First-principles data

At the DFT (PBEsol) level, β-zirconium monosilicide shows an electronic DOS in a window of about ±0.2 eV centered on the Fermi energy of 0.280 states/eV per atom. At the DFT (PBEsol) level, In$_2$AlSe$_2$O$_2$ in C2/m, #12 shows an electronic DOS in a window of about ±0.2 eV centered on the Fermi energy of 0.272 states/eV per atom. At the HSE06 hybrid DFT level, AgAu$_4$Hf in C2/m, #12 (remark: doubtful: the cell's symmetry or starting geometry may have kept it from a lower structure) shows an electronic DOS in a window of about ±0.2 eV centered on the Fermi energy of 0.426 states/eV per atom. According to HSEsol, FeReB$_2$ in Amm2, #38 has an electronic DOS in a window of about ±0.2 eV centered on the Fermi energy of 0.328 states/eV per atom, a spin polarization around the Fermi energy of -10.21 % and a max. atomic spin moment m$_s$ of 2.819 μB.